DFT (r2SCAN) run on EuAl3 in No. 221 finished: ΔHf = -0.25 eV per atom